Computed values

Task: estimate the ωB97M-V//ωB97X-D3(BJ) result for the gas-phase ion-pair dissociation e⁻ + MoF2Cl3 → MoF2Cl2⁺ + Cl⁻ + e⁻ (remark: not checked against measurements).
Answer: thermochemical threshold energy at 0 K 7.76 eV

Task: estimate the ωB97M-V//r²SCAN+rVV10 result for the reaction O-H* + Hf(NMe2)4 → O-Hf(NMe2)3* + HNMe2 (Hf(NMe2)4 = tetrakis(dimethylamido)hafnium) at a full inhibitor layer of trimethoxy(phenyl)silane (bound by SiPh(OMe)3 + H* → SiC8H11O2* + CH4O; 2.5 per nm²), less one molecule per cell, on amorphous HfO2 with 6.7 OH per 100 Å² of surface (cell footprint 1.19 nm²) (remark: not checked against measurements; a surface atom is drawn up, over an unknown barrier; one patch of a glass that a learned potential made; the reference layer relaxed to a lower form).
Answer: reaction energy (from the separated reactants to the adsorbed products) -1.15 eV and reaction energy (from the separated reactants to the separated products) -0.84 eV

Q: What does r²SCAN-D4/SMD//B3LYP-D4 with 12 explicit outer waters give for [WO2(OH)2(H2O)2](aq) + C2H2O4 ⇌ [WO(C2O4)(OH)2(H2O)](aq) + 2 H2O (ligand, in any protonation state: oxalate) (remark: not checked against measurements, and ωB97M-V/SMD's mean absolute error on binding constants is 1.8 log units; a species often fell apart among outer waters)?
A: The log10 of the equilibrium constant at 25 °C is 4.5.

Task: estimate the harmonic transition-state theory on RPBE//rev-vdW-DF2 result for CH3CH2OH* → CH3CH2O* + H* on Mo(110) already carrying 10.7 × 10¹⁴ F adatoms/cm² (1.12 nm² of surface per periodic cell) (remark: the layer has a lower arrangement that the search missed; the barrier may be too high, as the path starts above the reactants' lowest state; any barrier to entering the layer is left out).
Answer: log10 of the reaction probability per collision from the gas (300 °C, if the layer doesn't block it) -7.5

Q: What does r²SCAN ΔSCF on r²SCAN+rVV10 geometries give for an O atom (bonded to C and Ta; one of 5 alike) of gaseous pentamethoxotantalum (Ta(OMe)5) (isolated molecule) (remark: its lab check passed, but lacked some of these elements)?
A: The core-level O 1s binding energy (from the vacuum level, calibrated to one measured line) is 536.99 eV, the core-level O 1s binding-energy shift (relative to O bonded to 2 H in gaseous H2O) is -2.91 eV, the initial-state part of the O 1s shift (relative to O bonded to 2 H in gaseous H2O) is -0.42 eV and the final-state (screening) part of the O 1s shift (relative to O bonded to 2 H in gaseous H2O) is -2.49 eV.

Task: estimate the HISS + transition-state theory with a kT/h prefactor result for a regular Ge-Ge bond near the interface of nitrided GeO2 on Ge(001) (1.1 Å into the Ge from interface 2, total charge 0, reaction: Ge-Ge + H2 → Ge-H + H-Ge) (remark: one path at one site in one model; not checked against measurements).
Answer: log10 of the zero-point-corrected forward rate per second (at 125 °C) -23.3, log10 of the zero-point-corrected forward rate per second (at 400 °C) -8.3, log10 of the zero-point-corrected reverse rate per second (at 125 °C) -13.7 and log10 of the zero-point-corrected reverse rate per second (at 400 °C) -2.6

Task: estimate the harmonic transition-state theory on optB88-vdW//rev-vdW-DF2 result for the reaction MoF* + H* → Mo* + HF* on Mo/Si-terminated tetragonal MoSi2(110) (remark: the same calculation in rev-vdW-DF2 missed its lab check on barriers; the saddle is only one stage's, and another may be higher; DFT didn't follow the whole path).
Answer: log10 of the forward rate constant in s⁻¹ (200 °C, per site at unit coverages) -7.7, log10 of the forward rate constant in s⁻¹ (300 °C, per site at unit coverages) -4.1, log10 of the forward rate constant in s⁻¹ (400 °C, per site at unit coverages) -1.5 and log10 of the backward rate constant in s⁻¹ (300 °C, per site at unit coverages) 12.2

Task: estimate the r²SCAN+rVV10 result for a cluster of 6 Au atoms on the bare TaC(100) surface (most stable of the structures adsorbed flat).
Answer: shortest Au-Au distance within the cluster 2.68 Å, shortest distance to a surface C atom 2.45 Å, net Bader charge on the cluster -1.73 e, net Hirshfeld spin moment on the cluster 0.0 μB and adhesion energy against the free cluster frozen in this shape (positive if bound) 8.91 eV

Q: What does HSE06 + one-dimensional multiphonon theory give for an O vacancy defect in hexagonal La2O3 (at the O site with 4 La neighbors (average distance 2.39 Å), spin moment 0 μB in the +2 charge state and 1 μB in the +1 charge state, with the +1 charge state in a metastable structure) (remark: from an extrapolated curve; other routes probably dominate; such values missed their lab check badly, and real capture can be far faster)?
A: The direct multiphonon capture cross-section at 300 K (electron capture at charge +2) is 8.8e-17 cm², the direct multiphonon capture cross-section at 150 K (electron capture at charge +2) is 1.4e-16 cm², the direct multiphonon capture cross-section at 450 K (electron capture at charge +2) is 6.4e-17 cm², the direct multiphonon capture coefficient at 300 K (electron capture at charge +2) is 1e-09 cm³/s and the activation energy of the capture cross-section near 300 K (electron capture at charge +2) is -0.02 eV.

Task: estimate the rev-vdW-DF2 with spin-orbit coupling result for the AbA BcB CbC BcB polytype of 4-layer MoS2 (registry given bottom first, anions in caps) (remark: not checked against measurements).
Answer: share of the conduction band minimum on layer 1 from the bottom 21 %, share of the conduction band minimum on layer 2 from the bottom 36 %, share of the conduction band minimum on layer 3 from the bottom 30 % and share of the conduction band minimum on layer 4 from the bottom 14 %

Task: estimate the HSE06 on r²SCAN geometries result for a Zn atom (bonded to 4 O; 3.19 Å from the defect) at an O vacancy holding one H (charge +1; as H on metal; the missing O was bonded to 1 In and 3 Zn; nearest metals Zn at 2.0 Å, Zn at 2.0 Å, In at 2.4 Å, Zn at 2.4 Å and Zn at 3.2 Å) in amorphous In-Zn oxide (In:Zn = 1:3) (remark: such values missed their lab check; a learned potential made the glass).
Answer: quadrupole coupling C_Q of ⁶⁷Zn 21.4 MHz

Task: estimate the a collision-limit estimate on ωB97M-V//PBE0-D3(BJ) result for the gas-phase reaction Cu(nacnac)(CNMe) → Cu(nacnac) + CNMe (CNMe: methyl isocyanide, nacnac: N,N'-dimethyl-2,4-pentanediiminato) (remark: not checked against measurements).
Answer: log10 of an upper bound on the high-pressure rate constant in s⁻¹ (200 °C) 2.8, log10 of an upper bound on the high-pressure rate constant in s⁻¹ (300 °C) 5.3 and log10 of an upper bound on the high-pressure rate constant in s⁻¹ (400 °C) 7.1

Task: estimate the harmonic transition-state theory on rev-vdW-DF2 result for the reaction CH2CHC(O)CHCCC* + O* → CH2CC(O)CHCCC* + OH* on the Ir(211) surface (remark: this method missed its lab check on barriers; the barrier may be far too high, as the path may not begin at the reactant's lowest pose).
Answer: log10 of the forward rate constant in s⁻¹ (200 °C, per site at unit coverages) -8.3, log10 of the forward rate constant in s⁻¹ (300 °C, per site at unit coverages) -4.3, log10 of the forward rate constant in s⁻¹ (400 °C, per site at unit coverages) -1.6 and log10 of the backward rate constant in s⁻¹ (300 °C, per site at unit coverages) -2.1

Task: estimate the r²SCAN+rVV10 result for wurtzite AlN with La on 8.33% of the cation sites, with the dopants filling adjacent basal planes in turn (stress-free, Al44La4N48 cell, uniform polarization reversal through the layered hexagonal structure) (remark: this method missed its lab check; real films switch at far lower fields).
Answer: intrinsic coercive field from the path's steepest slope (forward) 33.8 MV/cm and intrinsic coercive field from the path's steepest slope (backward) 33.8 MV/cm

Task: estimate the harmonic transition-state theory on r²SCAN+rVV10//rev-vdW-DF2 result for the reaction Rh(hfac)(CO)2* + O* → Rh(CF3C(O)CC(CF3)O)(CO)2* + OH* on Rh(111) (hfac: hexafluoroacetylacetonate) (remark: the same calculation in rev-vdW-DF2 missed its lab check on barriers; the slab's lower magnetic state isn't used).
Answer: log10 of the forward rate constant in s⁻¹ (200 °C, per site at unit coverages) -7.0, log10 of the forward rate constant in s⁻¹ (300 °C, per site at unit coverages) -3.3, log10 of the forward rate constant in s⁻¹ (400 °C, per site at unit coverages) -0.8 and log10 of the backward rate constant in s⁻¹ (300 °C, per site at unit coverages) 0.6

Q: What does r2SCAN meta-GGA give for an O atom (bonded to 3 In; 2.98 Å from the defect) at an O vacancy holding one H (charge -1; as H on metal; the missing O was bonded to 3 In and 1 Ga; nearest metals In at 2.0 Å, Ga at 2.1 Å, In at 2.5 Å, In at 3.3 Å and In at 3.6 Å) in amorphous In-Ga-O with In:Ga = 3:1 (remark: not checked against measurements; a learned potential made the glass; it may ionize in a larger cell; metals trap two of the electrons, and in HSE06 such forms are almost never as stable as charge +1; includes a lasting rearrangement of the glass; without the cell's charged background, about 0.2 eV higher per unit of positive charge; with the core hole its sign may differ)?
A: The initial-state O 1s binding-energy shift (relative to its element's mean in the defect-free film) is -0.10 eV and the initial-state O 1s binding-energy shift (relative to the same atom without the defect) is 0.29 eV.